First-principles data

DFT (PBE) run on NiFeBeSi, (110) slab, ~8 Å thick (remark: doubtful: a missing or small moment may come from starting with too little spin, or none) finished: N(E) within ~0.2 eV of E_F = 0.679 states/eV per atom
DFT (PBEsol) run on BiSb3Se6, sheet finished: conduction band minimum below the vacuum level = 4.98 eV